compound, space group, system, theory, remark, result
cubic barium iron tantalate, "Fm-3m, no. 225", "nickel on the iron site, 1 out of 4", DFT (r2SCAN), not the ground state, total spin moment per cell 16 μB; largest atomic spin magnetic moment 4.082 μB
rhombohedral NbW3S8, "R-3m, no. 166", -, SCAN+rVV10, doubtful: it includes the strain energy of another functional's geometry, mixing enthalpy with respect to R-3m NbS2 and R-3m WS2 -7.391 meV atom⁻¹
rhombohedral NaGdSe2, "R-3m, no. 166", -, DFT (r2SCAN), -, largest atomic spin magnetic moment 7.020 μB
rhombohedral Ba2AuN, "R3m, no. 160", -, DFT (PBEsol), -, hole conductivity effective mass (directional harmonic mean) 0.864 m0; Hill shear modulus 16.22 GPa; modulus of elasticity (Hill average) 43.06 GPa; second-order elastic constant C11 54.15 GPa; second-order elastic constant C12 34.08 GPa
monoclinic TaPt2S3Se3, "Cm, no. 8", "isolated sheet, number of layers: 2", r²SCAN+D3(BJ), -, average DOS within approximately ±0.2 eV of the Fermi level 0.493 states/eV per atom
orthorhombic LaPS, "Pnma, no. 62", "germanium on the phosphorus site, 1 out of 8", GAM, doubtful: it includes the strain energy of another functional's geometry, substitutional energy 0.90 eV
rhombohedral CdGaSbS, "R3m, no. 160", "mercury on the gallium site, 1 out of 7", hybrid DFT (HSE06), -, theoretical widest gap in the density of states around E_F 0.476 eV; theoretical HOMO-LUMO energy gap ΔE_HL 0.000 eV
orthorhombic CaPd3Si2, "Imm2, no. 44", "arsenic on the silicon site (site 2 of 2), 1 out of 12", hybrid DFT (HSE06), -, average DOS within approximately ±0.4 eV of the Fermi level 0.290 states/eV per atom